Calculated properties

Formula & Case & Method & Remark & XPS chemical shift of Ti 2p3/2 from the substrate component [eV] \\
\hline
clean TiN(100) surface & surface Ti atom (bonded to 5 N, and to Br of the adsorbate; level with the adsorbate-free surface's top heavy atom) beside reacted HBr (split into Br (on Ti) and H (on Ti)), 0.86 nm⁻² coverage & RPBE ΔSCF on r2SCAN+rVV10 geometries & its lab check passed, but had no case like this; other products may be lower & 0.38 \\
pristine C54 TiSi2(001) & surface Ti atom (bonded to H and 8 Si; level with the adsorbate-free surface's top heavy atom) beside adsorbed atomic H, 0.64 nm⁻² coverage & PBEsol ΔSCF on r2SCAN+rVV10 geometries & its lab check passed, but had no case like this; the thin slab distorts; the surface is metastable, as it has a lower form & 0.46 \\